HSE06 on r2SCAN geometries gives 4H-SiC (P63mc) with P on 2.78% of the C sites (1.3×10²¹ cm⁻³) (periodic array of neutral dopants, site beside 4 Si (hexagonal), at the undoped r2SCAN lattice, site symmetry 3m, no spin-orbit coupling) (remark: this method missed its lab check; another form is close in energy, and other methods may prefer it) a calculated band gap change of the undoped host at the same electron concentration in a jellium background of -0.046 eV, an electron effective mass from the plasma frequency (undoped host in jellium, same n) of 0.427 m_0 and an intraband plasma frequency of the pure host at equal electron doping with a homogeneous neutralizing background of 2.08 eV. ωB97M-V//ωB97X-D3(BJ) predicts that the gas-phase dissociative electron attachment e⁻ + As(OEt) → As⁻ + OEt (remark: not checked against measurements; a structure keeps a stray imaginary mode) has a reaction threshold energy from thermochemistry at 0 K of 1.88 eV. PBEsol on r2SCAN+rVV10 geometries predicts that NaTaO3 perovskite ((001) film at +3% biaxial strain, space group Cc, pseudocubic axes a ≤ b) (remark: this method missed its lab check) has a high-frequency dielectric constant along a of 4.92, an ε∞ along b of 4.92 and an ε^∞_cc of 5.05. r2SCAN on r2SCAN+rVV10 geometries predicts that intact adsorbed CoCp2 on Ru(0001) with a quarter monolayer of atomic oxygen adsorbed at hcp hollows in a (2×2) arrangement (θ = 0.99 nm⁻²) has a work function of the adsorbate-covered surface of 2.85 eV. scalar-relativistic ωB97M-V gives an isolated Sr⁰–Lu⁰ atom pair (lowest state identified, spin-unrestricted SCF) (remark: unlike r2SCAN's) a 2M_S at R = 0.5 Å of 1 and a 2M_S at R = 0.6 Å of 1. transition-state theory on optB88-vdW//r2SCAN+rVV10 predicts that the reaction O-H* + Ru(acac)3 → O-Ru(acac)2* + Hacac (Ru(acac)3 = tris(acetylacetonato)ruthenium) on amorphous Ta2O5 surface with an OH density of 4.7 nm⁻² (10 Pa gas pressure, 1.27 nm² cell) (remark: not checked against measurements; one patch of a glass that a learned potential made; the slab has a lower form) has a kB T² d ln k_des/dT for the gaseous product at 250 °C of 1.70 eV and a log10(k_des/s⁻¹) of the gaseous product at 250 °C of 1.9. r2SCAN+rVV10 gives a Cl atom (in Cl2Si; bonded to Si) of reacted Si2Cl6 (split into Cl3Si2 (on Co) and 3 × Cl (on Co)) on bare Co(0001) (coverage 1.19 per nm²) (remark: other products may be lower) a bond distance R(Cl–Si) of 2.06 angstrom and a height along the surface normal, measured from the adsorbate-free slab's topmost heavy atom of 3.7 angstrom. hybrid DFT (HSE06) gives a vacancy of O next to a vacancy of Si in HfSiO4 (I41/amd) (charge -3, spin 1/2, about Cs symmetry, nucleus: Si with 4 O at 1.63 Å, 2.93 Å from the atom with the most spin) (remark: the isotropic part lacks core polarization) a ²⁹Si principal hyperfine coupling constant (smallest in magnitude) of -46.8 MHz, a ²⁹Si principal hyperfine coupling constant (intermediate in magnitude) of -47.2 MHz and a ²⁹Si principal hyperfine coupling constant of largest magnitude of -49.6 MHz. HISS gives interstitial oxygen in low-density amorphous InGaZnO4 (4.75 g/cm³) (peroxide site, bond lengths at q = 0: O(1)–Ga 1.91 Å, O(1)–In 2.21 Å, O(2)–Zn 2.06 Å, O(2)–In 2.22 Å) (remark: a learned potential made the glass; not checked against measurements, and a related check on crystals missed; one site in one model) a (-2/0) level's depth below the conduction band minimum of 1.43 eV and a (-2/0) level relative to the valence band maximum of 1.61 eV. r2SCAN+rVV10 predicts that SiMe3(NMe2) adsorbed on fluorinated monoclinic HfO2(-111), with 18.3 F per nm² (adsorbed as the whole molecule, 0.76 per square nanometre) (remark: the surface is metastable, as it has a lower form; a bond of the surface opens) has a surface deformation energy of 1.78 eV, an adsorbate deformation energy of 0.32 eV, an interaction energy of the deformed adsorbate and surface of -3.19 eV and a nonlocal dispersion component of E_ads of -0.21 eV. r2SCAN+rVV10 predicts that the intermediate structure of parallel bilayer WSe2 halfway between the AbA BcB and AbA CaC configurations (registry given bottom first, anions in caps, applied Ez = D/ε0 with z pointing up, frozen ions) (remark: not checked against measurements) has an energy relative to AbA BcB stacking at 2 V/nm of 13.84 meV per unit cell. LDA on rescaled PBEsol geometries gives the [010]-oriented step edge on the (100) face of Mo (Im-3m) (unreconstructed, monatomic step, from vicinal (901), terrace width 14.1 Å) (remark: the same calculation in r2SCAN+rVV10 missed its lab check; not converged with the slab's thickness or the k-mesh) a step energy per repeat unit along the edge of 27 meV and an E_step per unit length of 8.6 meV/Å. rev-vdW-DF2//r2SCAN+rVV10 gives the reaction O-H* + (O)2Zr(C5H5)(NMe2)* → (O)3Zr(C5H5)* + HNMe2 (later ligand exchange; following O-H* + ZrCp(NMe2)3 → O-Zr(C5H5)(NMe2)2* + HNMe2 and then O-H* + O-Zr(C5H5)(NMe2)2* → (O)2Zr(C5H5)(NMe2)* + HNMe2; the grafted Zr is bonded to two O of the surface) on amorphous SiO2 with 4.1 OH per nm² (1.45 nm² cell) (remark: r2SCAN+rVV10 missed its lab check on barriers; may be largely strain; one patch of a glass that a learned potential made) a forward activation energy of 0.17 eV, a barrier for the back reaction of the adsorbed products of 0.44 eV and an overall kinetic barrier for reaction and desorption (largest cumulative climb between any state and a later one) of 0.56 eV. one-shot HSE06 on r2SCAN+rVV10 orbitals and geometries predicts that a free-standing (111) film of 5 cation layers cut from polar orthorhombic (Pca21) Hf0.5Zr0.5O2 (polar axis c, Hf and Zr in alternate planes, with 1 HF taken up on each face per 45 Å² cell) (remark: not checked against measurements; sensitive to the arrangement of H; the k-mesh can miss a band edge) has an electron affinity from the bulk CBM at the positive polar surface of 2.10 eV and an electron affinity from the bulk CBM at the negative polar surface of 3.60 eV. r2SCAN+rVV10//rev-vdW-DF2 predicts that H2 adsorbed on Ir(111) precovered with 2.9 PF3 per nm² (1.03 nm² cell) (remark: the same calculation in rev-vdW-DF2 missed its lab check on clean surfaces) has an adsorbate binding energy (negative = attractive) of -0.10 eV and a weakening of adsorption relative to the clean surface (positive if weaker) of -0.04 eV. r2SCAN+rVV10 predicts that the reaction O-H* + Hf(NMe2)4 → O-Hf(NMe2)3* + HNMe2 (first ligand exchange) on anatase TiO2(001) with a terminal hydroxyl coverage of 4.7 OH/nm² (1.28 nm² simulation cell) has a d_Hf-O (new bond, final state) of 2.05 angstrom. CCSD(T)//ωB97X-D3(BJ) gives the gas-phase dissociative electron attachment e⁻ + SnH2(OMe)2 → SnH(OMe)2 + H⁻ (remark: not checked against measurements) a reaction threshold energy from thermochemistry at 0 K of 2.40 eV. RPBE + transition-state theory with r2SCAN vibrations predicts that the Au adatom on (10-1)-oriented P21/m AuAl with a mixed Al/Au top layer (β = 92° unit cell, ideal cut with the energetically most stable termination) (remark: the same calculation in r2SCAN missed its lab check on pure metals' adatoms; a lower path may exist; may depend on the cell's size; this ideal face wouldn't be stable in equilibrium) has a log10 D_defect (cm²/s) at 300 °C, ⊥ [010] of -5.9. r2SCAN+rVV10 predicts that tetragonal (P42/nmc) ZrO2 with Al on 6.25% of the cation sites, Gd on 6.25% of the cation sites and compensating vacancies on 3.12% of the O sites (stress-free, one quasi-random Zr28Al2Gd2O62 cell) (remark: not checked against measurements) has a shortest lattice parameter of the pseudocubic cell of 5.080 angstrom, an intermediate pseudo-cubic cell parameter of 5.123 angstrom and a longest pseudocubic lattice constant of 5.134 angstrom. DFT (r2SCAN) gives an In atom (bonded to 5 O at 2.05 to 2.23 Å) in In-Zn-O in the amorphous phase (In:Zn at. ratio 1:1) (quenched, defect-free, sample ID 4) (remark: such values missed their lab check, which had only other elements; a learned potential made the glass) a C_Q (e²qQ/h) of ¹¹⁵In of 403 MHz and an asymmetry parameter η of the electric field gradient tensor of 0.19. hybrid DFT (HSE06) gives Mg on Sn's site in rutile SnO2 (P42/mnm) (charge 0, spin 1, about C2v symmetry, nucleus: Mg with 6 O at 2.01 to 2.22 Å, part of the defect, 2.22 Å from the atom with the most spin) (remark: the isotropic part lacks core polarization) an isotropic part of the ²⁵Mg hyperfine tensor of 1.47 MHz and an anisotropic ²⁵Mg hyperfine coupling constant b (A∥ = a + 2b) of 0.12 MHz. r2SCAN+rVV10//rev-vdW-DF2 predicts that SiFCH3* → CH3* + SiF* on Co/Si-terminated CoSi(100) (remark: not checked against measurements; the slab's lower magnetic state isn't used) has a reaction energy relative to isolated adsorbed species, without coadsorbate interactions of 0.21 eV. rev-vdW-DF2//r2SCAN+rVV10 predicts that the reaction CCTBA → CO* + C11H10Co2O5* (dissociative adsorption) on bare α-Al2O3 surface with (0001) orientation (1.37 nm² simulation cell) (remark: r2SCAN+rVV10 missed its lab check on barriers; a lower path may exist) has a transition-state energy relative to the separated reactants of 0.51 eV and a barrier for the reverse reaction of 0.34 eV. harmonic transition-state theory on rev-vdW-DF2 predicts that the reaction Ni(CH2CHCH2)* → Ni* + CH2CHCH2* on Ni-terminated δ-Ni2Si(100) (axes b < a < c) (remark: this method missed its lab check on barriers; the saddle has no imaginary mode on a rigid slab) has a log₁₀ of the forward rate constant kf (s⁻¹) at 200 °C of 10.0, a log₁₀ of the forward rate constant kf (s⁻¹) at 300 °C of 10.5, a log₁₀ of the forward rate constant kf (s⁻¹) at 400 °C of 10.9 and a log10 of the reverse rate constant in s⁻¹ at 300 °C, per site at unit coverages of 10.6.